Simulation summary

formula; symmetry; functional; remark; energy relative to the composition-weighted average of ScN and TiN in their Fm-3m forms [meV/atom]
N2 Sc1 Ti1; #123; rSCAN; doubtful: it includes the strain energy of another functional's geometry; 34.63